Calculated properties

According to LAK on r²SCAN geometries, a Zn atom (bonded to 5 O; 3.74 Å from the defect) at an O vacancy (charge 0; the missing O was bonded to 1 In, 2 Ga and 1 Zn; nearest metals Ga at 1.5 Å, Zn at 1.7 Å, Ga at 2.4 Å, In at 2.5 Å and In at 3.5 Å) in a-InGaZnO4 obtained at a quenching rate of 270 K ps⁻¹ (remark: such values missed their lab check; a learned potential made the glass) has a ⁶⁷Zn NMR quadrupolar coupling parameter C_Q of 23.8 MHz.